With PBEsol+DMFT, we obtain for Li2MoTe4 in I-42m a largest lasting magnetic moment of any d shell in the paramagnetic regime of 0.025 μ_B and a largest instantaneous d-electron local moment of 1.786 μ_B. With PBEsol+DMFT, we obtain for Mo2CrNbN4 in P-3m1 a largest lasting magnetic moment of any d shell in the paramagnetic regime of 1.299 μ_B, a largest instantaneous d-electron local moment of 2.237 μ_B and a QP mass enhancement of 1.987. With PBEsol+DMFT, we obtain for Ni4Al in I4/m a largest lasting magnetic moment of any d shell in the paramagnetic regime of 0.153 μ_B, a largest instantaneous d-electron local moment of 1.002 μ_B and a QP mass enhancement of 1.696. With PBEsol+DMFT, we obtain for CoSnH6 in R-3 a largest lasting magnetic moment of any d shell in the paramagnetic regime of 0.063 μ_B, a largest instantaneous d-electron local moment of 1.202 μ_B and a QP mass enhancement of 1.144. Calculations on 2H-copper aluminum dioxide with PBEsol+DMFT yield a largest lasting magnetic moment of any d shell in the paramagnetic regime of 0.002 μ_B and a largest instantaneous d-electron local moment of 0.363 μ_B. Calculations on Fe6BSi2 in P-62m with PBEsol+DMFT yield a largest lasting magnetic moment of any d shell in the paramagnetic regime of 1.535 μ_B, a largest instantaneous d-electron local moment of 2.146 μ_B and a QP mass enhancement of 3.489. Calculations on Fe3Co2 in I4/mmm with PBEsol+DMFT yield a largest lasting magnetic moment of any d shell in the paramagnetic regime of 2.003 μ_B and a largest instantaneous d-electron local moment of 2.450 μ_B. Calculations on CrCo5 in Cmmm with PBEsol+DMFT yield a largest lasting magnetic moment of any d shell in the paramagnetic regime of 0.407 μ_B, a largest instantaneous d-electron local moment of 2.081 μ_B and a QP mass enhancement of 1.675. Calculations on Ba2IrCuO6 in I4/m (+2% biaxial strain in the (100) plane) with PBEsol+DMFT yield a largest lasting magnetic moment of any d shell in the paramagnetic regime of 0.806 μ_B, a largest instantaneous d-electron local moment of 0.948 μ_B and a QP mass enhancement of 1.329. Calculations on ScBi3Ru2O9 in C2/m (at 5 GPa) with PBEsol+DMFT yield a largest lasting magnetic moment of any d shell in the paramagnetic regime of 0.650 μ_B, a largest instantaneous d-electron local moment of 1.408 μ_B and a QP mass enhancement of 2.143. With PBEsol+DMFT, we obtain for YCo2B2 in Fddd a largest lasting magnetic moment of any d shell in the paramagnetic regime of 0.071 μ_B, a largest instantaneous d-electron local moment of 1.405 μ_B and a QP mass enhancement of 1.161. With PBEsol+DMFT, we obtain for CoPdB2 in P21/c (+2% uniaxial strain along [010]) a largest lasting magnetic moment of any d shell in the paramagnetic regime of 0.212 μ_B, a largest instantaneous d-electron local moment of 1.439 μ_B and a QP mass enhancement of 1.296. Calculations on Ca4Co3Ir3Pb2 in R-3m (+3% biaxial strain in the (0001) plane, other dimensions held) with PBEsol+DMFT yield a largest lasting magnetic moment of any d shell in the paramagnetic regime of 1.405 μ_B, a largest instantaneous d-electron local moment of 1.767 μ_B and a QP mass enhancement of 5.325. With PBEsol+DMFT, we obtain for AlB2-type chromium diboride a largest lasting magnetic moment of any d shell in the paramagnetic regime of 1.075 μ_B, a largest instantaneous d-electron local moment of 2.156 μ_B and a QP mass enhancement of 2.644. Calculations on BaV3O8 in C2/m (+1% biaxial strain in the (001) plane) with PBEsol+DMFT yield a largest lasting magnetic moment of any d shell in the paramagnetic regime of 0.929 μ_B and a largest instantaneous d-electron local moment of 1.529 μ_B. With PBEsol+DMFT, we obtain for PtPd2Tl in P4/mmm a largest lasting magnetic moment of any d shell in the paramagnetic regime of 0.038 μ_B, a largest instantaneous d-electron local moment of 0.713 μ_B and a QP mass enhancement of 1.037.